| Formula | Case | Theory | Remark | Initial-state Ga 2p core-level shift ΔE<sub>B</sub> with respect to the perfect crystal for the atom at 2.2 Å from the defect centre [eV] | Initial-state Ga 2p core-level shift ΔE<sub>B</sub> with respect to the perfect crystal for the atom at 2.3 Å from the defect centre [eV] | Initial-state Ga 2p core-level shift ΔE<sub>B</sub> with respect to the perfect crystal for the atom at 3.0 Å from the defect centre [eV] | Initial-state Ga 2p core-level shift ΔE<sub>B</sub> with respect to the perfect crystal for the atom at 3.5 Å from the defect centre [eV] | Initial-state Ga 2p core-level shift ΔE<sub>B</sub> with respect to the perfect crystal for the atom at 3.7 Å from the defect centre [eV] | Initial-state Ga 2p core-level shift ΔE<sub>B</sub> with respect to the perfect crystal for the atom at 3.8 Å from the defect centre [eV] |
|---|---|---|---|---|---|---|---|---|---|
| β-gallium sesquioxide | Si replacing Ga adjacent to a native O interstitial, -1 charge state, on the gallium site with 4 oxygen neighbors between 1.84 and 1.87 Å | r2SCAN | such values missed their lab check, which had only other elements | -0.73 | -0.26 | -0.16 | -0.20 | -0.20 | -0.11 |